First-principles data

| Compound | Case | Theory | Remark | ΔEa,app (covered − clean), with gas-phase reference states [eV] |
|---|---|---|---|---|
| the reaction Ir(C2H4)2(acac)* → Ir(C2H4)(acac)* + C2H4* on Ir(211) precovered with 2.2 Si per nm² | 1.82 nm² cell, acac: acetylacetonate | r2SCAN+rVV10//rev-vdW-DF2 | the same calculation in rev-vdW-DF2 missed its lab check on clean surfaces' barriers; only an estimate, as no saddle converged; the clean surface's value is doubtful; it binds differently on the clean surface | -0.06 |
| reaction Ru(cymene)(tmm)* → Ru(tmm)* + cymene* on Ru(0001) precovered with 10.1 H per nm² | 1.59 nm² cell, cymene: p-cymene, tmm: trimethylenemethane | optB88-vdW//rev-vdW-DF2 | the same calculation in rev-vdW-DF2 missed its lab check on clean surfaces' barriers; the search may have missed a lower arrangement of the layer; DFT didn't follow the whole path; the clean surface's value is doubtful | 0.58 |